Calculated properties

HSE06+D3(BJ) predicts that BiSbSeTe₂ (space group P2/m) has a theoretical energy band gap of 0.50 eV.
Stillinger-Weber (force field) predicts that Hg₃S₂Te₂Zn (space group Pmm2) ((001) in-plane biaxial strain of -2.4%) (remark: without LO-TO splitting) has a top zone-centre optical mode of 422 cm⁻¹.
PET-OMat-S+D3(BJ) (machine-learned potential) predicts that CCuNTe (space group R3m) has a C44 of 4.02 GPa, a ν_VRH of 0.385, a polycrystalline longitudinal sound velocity of 3.804 km/s, a polycrystalline shear wave velocity of 1.643 km/s and a Debye temperature from elastic wave velocities of 194.9 K.
GGA-PBEsol gives Nb5In (space group P-62m) a formation enthalpy of 0.21 eV atom⁻¹.
DFT-LDA gives 10H-SZn ((0001) in-plane biaxial strain of -2.4%) a theoretical energy band gap of 2.08 eV. In experiments on unstrained SZn (sphalerite, F-43m), the band gap is 3.54 eV (298 K).
MACE-MPA-0 (machine-learned potential) gives PbSnTi₂Zr₂ (space group I4mm) a K0 of 106 GPa.
BEEF-vdW gives CoO₃Sr₂ (space group Immm) a formation enthalpy of -2.22 eV atom⁻¹.
GGA-PBEsol gives MgScPdCu (space group F-43m) an electronic DOS in a window of about ±0.2 eV centered on the Fermi energy of 0.643 states/eV per atom, a ⟨vF⟩ of 5.650 10⁵ m/s, a Voigt–Reuss–Hill shear modulus of 37.53 GPa, a VRH Young's modulus of 100.2 GPa, a C11 of 132.4 GPa and a C12 of 84.96 GPa.